Formula	Symmetry	Case	Method	Result
ZnTeF₆	R3̄	(112̄0) slab	r2SCAN+rVV10	electron affinity (semilocal DFT) 3.63 eV; VBM depth below vacuum (semi-local functional) 7.58 eV
CsY2CuS4	Cmcm	-	r²SCAN	bulk elastic modulus 58 GPa